DFT results

Task: estimate the PBEsol result for Ti6Ta3ZrHf2 (Cmmm) (remark: without LO-TO splitting).
Answer: top zone-centre optical mode 264 cm⁻¹

Q: What does HSE06 give for Sn2Cu2Zr (I4/mmm) (remark: without LO-TO splitting)?
A: The top zone-centre optical mode is 227 cm⁻¹.

Q: What does r2SCAN+D3(BJ) give for KHS (P21/m) (remark: without LO-TO splitting)?
A: The top zone-centre optical mode is 2653 cm⁻¹.

Task: estimate the PBEsol result for nickel ditelluride (NiTe2) (Pa-3) (remark: without LO-TO splitting).
Answer: top zone-centre optical mode 192 cm⁻¹

Q: What does r²SCAN give for TiSc2SiC (P4/mmm) (remark: without LO-TO splitting)?
A: The top zone-centre optical mode is 629 cm⁻¹.

Q: What does PBEsol give for Al2Se5 (I4/m) (-0.5% biaxial strain parallel to (001)) (remark: without LO-TO splitting)?
A: The top zone-centre optical mode is 399 cm⁻¹.

Task: estimate the PBEsol result for Al5N2Sb3 (Imm2) (remark: without LO-TO splitting).
Answer: top zone-centre optical mode 654 cm⁻¹

Task: estimate the PBEsol result for LuKO2 (P6_3/mmc) (shear strain of +2.25% between the [1-100] and [11-20] directions) (remark: without LO-TO splitting).
Answer: top zone-centre optical mode 499 cm⁻¹

Q: What does PET-OMat-S (machine-learned potential) give for In3Sc2YN6 (P3m1) (remark: without LO-TO splitting)?
A: The top zone-centre optical mode is 593 cm⁻¹.

Q: What does r2SCAN+rVV10 give for TiIn2F6 (C2/m) (remark: without LO-TO splitting)?
A: The top zone-centre optical mode is 595 cm⁻¹.

Task: estimate the MACE-MPA-0 (machine-learned potential) result for NbW2TiC2 (Pm) (remark: without LO-TO splitting).
Answer: top zone-centre optical mode 588 cm⁻¹

Task: estimate the r2SCAN+rVV10 result for PbIn2F4 (I4/mmm) (remark: without LO-TO splitting).
Answer: top zone-centre optical mode 338 cm⁻¹

Q: What does PBEsol give for Cd4SiGeO8 (F-43m) (remark: without LO-TO splitting)?
A: The top zone-centre optical mode is 769 cm⁻¹.

Q: What does r2SCAN+rVV10 give for germanium difluoride (GeF2) (P2_12_12_1) (remark: without LO-TO splitting)?
A: The top zone-centre optical mode is 548 cm⁻¹.

Task: estimate the r²SCAN result for Mg3CdO4 (P-4m2) (remark: without LO-TO splitting).
Answer: top zone-centre optical mode 636 cm⁻¹

Task: estimate the PET-OMat-S+D3(BJ) (machine-learned potential) result for GeH3Cl (Cmc21) (at 1.5 GPa) (remark: without LO-TO splitting).
Answer: top zone-centre optical mode 2172 cm⁻¹

Q: What does PBEsol give for Sr6SeSTe4 (C2/m) (remark: without LO-TO splitting)?
A: The top zone-centre optical mode is 191 cm⁻¹.

Q: What does PBEsol give for InBiS3 (P2_1/m) (remark: without LO-TO splitting)?
A: The top zone-centre optical mode is 296 cm⁻¹.

Q: What does r2SCAN+D4 give for Cu2SrO2 (I4_1/amd) (+2% [001] uniaxial strain, lateral dimensions fixed) (remark: without LO-TO splitting)?
A: The top zone-centre optical mode is 590 cm⁻¹.

Q: What does MACE-MPA-0 (machine-learned potential) give for VFe3 (I4/mmm) (remark: without LO-TO splitting)?
A: The top zone-centre optical mode is 208 cm⁻¹.

Task: estimate the PBEsol result for InZnCuBa (R3m) (remark: without LO-TO splitting).
Answer: top zone-centre optical mode 180 cm⁻¹

Q: What does HSE06 give for Ni6CuNb (Cmmm) (-3% biaxial strain parallel to (001)) (remark: without LO-TO splitting)?
A: The top zone-centre optical mode is 297 cm⁻¹.

Q: What does MACE-MPA-0 (machine-learned potential) give for VTa2SiC4 (P3m1) (fixed Ta2NbSiC4 cell) (remark: without LO-TO splitting)?
A: The top zone-centre optical mode is 582 cm⁻¹.

Task: estimate the PBEsol result for Cd3ZnSeTe3 (Cm) (remark: without LO-TO splitting).
Answer: top zone-centre optical mode 188 cm⁻¹

Q: What does r²SCAN give for NiSrSeO6 (P312) (remark: without LO-TO splitting)?
A: The top zone-centre optical mode is 723 cm⁻¹.

Task: estimate the PBEsol result for RuLa2Ca (P4/mmm) (remark: without LO-TO splitting).
Answer: top zone-centre optical mode 135 cm⁻¹

Task: estimate the PET-OMat-S (machine-learned potential) result for Ta2Si3C4Ge (R3m) (under an applied pressure of 6 GPa) (remark: without LO-TO splitting).
Answer: top zone-centre optical mode 901 cm⁻¹

Task: estimate the BEEF-vdW result for zirconium ditelluride (ZrTe2) (R-3m) (+0.5% biaxial strain parallel to (0001)) (remark: without LO-TO splitting).
Answer: top zone-centre optical mode 201 cm⁻¹

Q: What does PBEsol give for CuV2 (Fmmm) (fixed V2Pd cell) (remark: without LO-TO splitting)?
A: The top zone-centre optical mode is 284 cm⁻¹.

Task: estimate the SevenNet-0 (machine-learned potential) result for Sn3CdTeSSe2 (Amm2) (remark: without LO-TO splitting).
Answer: top zone-centre optical mode 160 cm⁻¹

Q: What does r²SCAN give for yttrium(III) selenide (Y2Se3) (C2/m) (-1.5% biaxial strain parallel to (001)) (remark: without LO-TO splitting)?
A: The top zone-centre optical mode is 230 cm⁻¹.

Task: estimate the SevenNet-l3i5 (machine-learned potential) result for Sn2Cd2S3Se (Cm) (remark: without LO-TO splitting).
Answer: top zone-centre optical mode 240 cm⁻¹